DFT results

According to LAK ΔSCF on r2SCAN geometries, an In atom (neighbours O at 2.08, 2.11, 2.13 and 2.48 Å; H at 1.85 Å; nearest metal Ga at 3.03 Å; 1.85 Å from the defect) at an O vacancy holding one H (charge -1; as H on metal; the missing O was bonded to 2 In and 1 Ga; nearest metals Ga at 1.6 Å, In at 2.1 Å, In at 2.7 Å, Ga at 3.5 Å and Ga at 3.6 Å) in amorphous InGaZnO$_{4}$ cooled from the melt at 270 K/ps (remark: not checked against measurements; a learned potential made the glass; it may ionize in a larger cell; metals trap two of the electrons, and in HSE06 such forms are almost never as stable as charge +1; without the cell's charged background, about 0.2 eV higher per unit of positive charge) has a core-level In 3d binding-energy shift (relative to its element's mean in the defect-free film) of -0.05 eV.